Computed values

Formula	Space group	Case	Functional	Result
HfZrTi₂Se₈	C222, No. 21	ε_biax = -0.75% in the (010) plane	PET-OMat-S+D3(BJ) (machine-learned potential)	strain energy E_s 1.698 meV atom⁻¹; mean biaxial stress (tension positive) -1.589 GPa
chalcopyrite MgSiN₂	-	-3.6% (001) biaxial strain, out-of-plane dimension fixed	LDA	strain energy E_s 38.99 meV atom⁻¹; mean biaxial stress (tension positive) -17.90 GPa
InGa₂AlO₆	R3, No. 146	-1.5% axial strain in the [0001] direction	MACE-MPA-0 (machine-learned potential)	strain energy E_s 1.764 meV atom⁻¹; uniaxial stress (tension positive) -3.626 GPa
Zn₂Hg₂Se₃Te	Pm, No. 6	+1.2% axial strain in the [100] direction	r2SCAN	strain energy E_s 0.954 meV atom⁻¹; uniaxial stress (tension positive) 0.942 GPa
Nb2AsP	Imm2	+0.5% uniaxial strain along [100]	MACE-MPA-0 (machine-learned potential)	strain energy E_s 0.342 meV atom⁻¹; uniaxial stress (tension positive) 1.309 GPa
cubic perovskite SrTiO₃	-	+1% axial strain in the [001] direction	r2SCAN	strain energy E_s 0.994 meV atom⁻¹; uniaxial stress (tension positive) 2.873 GPa
GaN	-	ε_biax = +1.6% in the (11-20) plane	GFN1-xTB (tight binding)	strain energy E_s 4.035 meV atom⁻¹; mean biaxial stress (tension positive) 3.056 GPa
Na5Cl3I2	C2/m	-1% biaxial strain in the (001) plane	PET-OMAD-S (machine-learned potential)	strain energy E_s 0.690 meV atom⁻¹; mean biaxial stress (tension positive) -0.391 GPa
MoRh	R-3m, No. 166	ε_biax = -1% in the (0001) plane	PET-OMAD-S (machine-learned potential)	strain energy E_s 4.849 meV atom⁻¹; mean biaxial stress (tension positive) -5.670 GPa
WMo₂	P-3m1, No. 164	ε_biax = +3.6% in the (0001) plane	EAM (force field)	strain energy E_s 60.05 meV atom⁻¹; mean biaxial stress (tension positive) 16.55 GPa
Re₂MoO₉	P4/mmm, No. 123	-1% axial strain in the [110] direction	MACE-MPA-0 (machine-learned potential)	strain energy E_s 0.833 meV atom⁻¹; uniaxial stress (tension positive) -1.923 GPa
cubic WO₃	-	uniaxially strained by +2.4% along [111], zero transverse strain	MACE-MPA-0 (machine-learned potential)	strain energy E_s 7.404 meV atom⁻¹; uniaxial stress (tension positive) 6.816 GPa
Ba₂OI₂	Cmmm, No. 65	+1% axial strain in the [010] direction	WC	strain energy E_s 0.269 meV atom⁻¹; uniaxial stress (tension positive) 0.277 GPa
FeCoPtNi	Pmmm, No. 47	+1.5% axial strain in the [010] direction	MACE-MPA-0 (machine-learned potential)	strain energy E_s 1.362 meV atom⁻¹; uniaxial stress (tension positive) 2.278 GPa
Sb₃InSe₂Te₄	-	freestanding sheet, +0.75% in-plane uniaxial strain perpendicular to the shortest lattice vector	PBE	strain energy E_s 0.244 meV atom⁻¹; uniaxial stress (tension positive) 0.347 N/m
ordered InSe₀.₅S₀.₅	-	freestanding sheet, uniaxial strain of +4.8% parallel to the shortest primitive vector, no Poisson relaxation	PBE	strain energy E_s 11.08 meV atom⁻¹; uniaxial stress (tension positive) 2.280 N/m